{"formula": "gas-phase dissociation InMe2(OiPr) → InMe(OiPr) + CH3", "xc": "CCSD(T)//ωB97X-D3(BJ)", "remark": "not checked against measurements", "dissociation energy at 0 K [eV]": 2.66}
{"formula": "CCHCHC(C)CHC* → CCHCHCCHC* + C* on Ir(111)", "xc": "rev-vdW-DF2", "remark": "not checked against measurements", "reaction energy for separately adsorbed reactants and products [eV]": 0.07}
{"formula": "perovskite-type SrSnO3", "case": "(110) film at 0% biaxial strain, space group Pnma, pseudocubic axes a ≤ b", "xc": "r²SCAN+rVV10", "remark": "not checked against measurements; functionals give different space groups; from finite fields, so perhaps 2-3% low", "optical dielectric constant ε_opt (E ∥ a)": 3.98, "high-frequency dielectric constant along b": 3.95, "cc component of the high-frequency dielectric tensor ε∞": 3.86}
{"formula": "polar orthorhombic (Pca21) Hf0.5Zr0.5O2 with La on 6.25% of the cation sites and compensating vacancies on 1.56% of the O sites", "case": "stress-free, one quasi-random Hf15Zr15La2O63 cell, single domain, axis 1 the long one and 3 along the polarization as counted from fluorite", "xc": "r²SCAN+rVV10", "remark": "not checked against measurements", "33 component of the piezoelectric stress tensor e [C/m2]": -1.54, "31 component of the piezoelectric stress tensor e [C/m2]": -1.60, "32 component of the piezoelectric stress tensor e [C/m2]": -1.73, "15 component of the piezoelectric stress tensor e [C/m2]": -0.29, "24 component of the piezoelectric stress tensor e [C/m2]": 0.63}
{"formula": "Si2N2O on Si(001)", "case": "Si atom (bonded to 2 N at 1.74 to 1.79 Å and 2 Si at 2.39 to 2.40 Å; 0.7 Å into the Si from the interface) in a stack", "xc": "HSE06", "remark": "one small model of the interface", "silicon partial atomic charge (IAO scheme, ground state) [e]": 0.87}
{"formula": "unsupported 5-cation-layer (111) slab cleaved from ferroelectric o-Hf0.5Zr0.5O2 (Pca21)", "case": "polar axis c, Hf and Zr in alternate planes, with 1 × (3 O replaced by 2 N) on each face per 45 Å² cell", "xc": "r²SCAN+rVV10", "remark": "not checked against measurements", "average M–O_4c bond length on the negative polar face [Å]": 2.16, "⟨q_Bader⟩ of O bound to 4 cations at the P− face [e]": -1.35}
{"formula": "amorphous HfO2 with 6.7 OH per 100 Å² of surface", "case": "tetrakis(tert-butoxo)hafnium adsorbed on a full inhibitor layer of acetic acid (bound by AcOH + OH* → C2H3O2* + H2O; 6.7 per nm²), 1.19 nm² cell", "xc": "ωB97M-V//r²SCAN+rVV10", "remark": "not checked against measurements; crowded by its periodic images; one patch of a glass that a learned potential made", "E_ads of the molecule (negative = bound) [eV]": -1.47}
{"formula": "bare (001) face of TiSi2 in the C54 structure (Strukturbericht notation)", "case": "reaction MoO2Cl2 → MoO2Cl* + Cl* at a full inhibitor layer of ethanol (bound by EtOH → C2H5O* + H*; 5.1 per nm²), less one molecule per cell,, 1.57 nm² cell", "xc": "r²SCAN+rVV10", "remark": "not checked against measurements; other bonds change too; the inhibitors move aside, over an unknown barrier; the slab has a lower form", "reaction energy from the separated reactants to the adsorbed products [eV]": -2.47}